First-principles data

With LDA, we obtain for the (001) surface of rock-salt PbSe (Fm-3m) (9.4 Å film) a surface energy γ of 0.36 J m-2.

With optB88-vdW, we obtain for the (100) surface of ScVSi2 (scandium vanadium silicide) (Pmn2_1) (5.4 Å slab) (remark: doubtful: it includes the strain energy of another functional's geometry) a surface energy γ of 1.73 J m-2.

Calculations on a Si2CGe(11-20) slab (P3m1) (6.8 Å slab) with LDA yield a surface energy γ of 0.52 J m-2.

With PBEsol+D3(BJ), we obtain for the (001) surface of BaAg2SnS4 (barium silver tin sulfide) (I222) (12.5 Å slab) (remark: doubtful: it includes the strain energy of another functional's geometry) a surface energy γ of 0.63 J m-2.

With GGA-PBEsol, we obtain for the (11-20) surface of TiCrC2 (titanium chromium carbide) (R-3m) (8.8 Å slab) (remark: doubtful) a surface energy γ of 3.05 J m-2.

Calculations on the (001) surface of rock-salt CsCl (Fm-3m) (6.9 Å film) with WC (remark: doubtful: it includes the strain energy of another functional's geometry) yield a surface energy γ of 0.08 J m-2.

With EAM (force field), we obtain for the (001) surface of NiAl intermetallic (P2_13) (9.3 Å slab) a surface energy γ of 1.82 J m-2.

Calculations on a WC-type MoN(11-20) slab (7.2 Å slab) with PET-OMat-S (machine-learned potential) yield a surface energy γ of 1.73 J m-2.

With GGA-PBE, we obtain for a gamma-MoC(11-20) slab (5.8 Å slab) a surface energy γ of 3.32 J m-2.

Calculations on a pyrite-type ZnSe2(110) slab (Pa-3) (9.0 Å slab) with PBE+D3(BJ) (remark: doubtful: it includes the strain energy of another functional's geometry) yield a surface energy γ of 0.59 J m-2.

Calculations on a PtPdGeSi(100) slab (Pmn2_1) (7.2 Å slab) with MACE-MPA-0 (machine-learned potential) yield a surface energy γ of 1.21 J m-2.

Calculations on a rutile GeO2(001) slab (P4_2/mnm) (4.4 Å slab) with MACE-MPA-0 (machine-learned potential) yield a surface energy γ of 1.98 J m-2.

With PET-OMat-S (machine-learned potential), we obtain for a tetragonal LaOCl(101) slab (P4/nmm) (14.2 Å slab) a surface energy γ of 0.73 J m-2.

With MACE-MPA-0 (machine-learned potential), we obtain for the (10-10) surface of Ga3AlIn2N6 (gallium aluminum indium nitride) (P31m) (9.9 Å slab) a surface energy γ of 1.37 J m-2.

With GGA-PBEsol, we obtain for a thortveitite-type Mg2As2O7(110) slab (15.3 Å slab) (remark: doubtful: the cells may differ in a second way, such as a distortion that only some of them made, so their differences needn't come from the stated change) a surface energy γ of 0.60 J m-2.

Calculations on the (100) surface of Cu3Se2 (P-421m) (9.4 Å film) with PET-OMAD-S (machine-learned potential) yield a surface energy γ of 1.15 J m-2.

With PET-MAD-S 1.6 (machine-learned potential), we obtain for a Pb6S3Se2Te(100) slab (C2/m) (19.2 Å slab) a surface energy γ of 0.36 J m-2.

Calculations on the (100) surface of Fe2Co (Fmmm) (4.2 Å film) with GGA-PBEsol yield a surface energy γ of 2.97 J m-2.

With GGA-PBE, we obtain for an Al5PAs4(11-20) slab (R3m) (8.0 Å slab) a surface energy γ of 0.72 J m-2.

Calculations on a Cd5STe4(11-20) slab (R3m) (4.5 Å slab) with PET-OMAD-S (machine-learned potential) yield a surface energy γ of 0.21 J m-2.

Calculations on the (010) surface of Ta2O5 (tantalum oxide) (Pmmn) (13.0 Å slab) with GGA-PBE yield a surface energy γ of 0.68 J m-2.

Calculations on the (001) surface of HfMo2Si6 (C222) (6.5 Å film) with optB88-vdW (remark: doubtful: it includes the strain energy of another functional's geometry) yield a surface energy γ of 2.14 J m-2.

In experiments on TiO2 (rutile, P42/mnm), the mean surface energy is 2.2 J/m² (anhydrous surface). Calculations on an alpha-PbO2-type TiO2(010) slab (8.1 Å slab) with LDA yield a surface energy γ of 1.25 J m-2.

Calculations on an InAlAsP(11-20) slab (P3m1) (6.2 Å slab) with GGA-PBEsol (remark: doubtful: it includes the strain energy of another functional's geometry) yield a surface energy γ of 0.74 J m-2.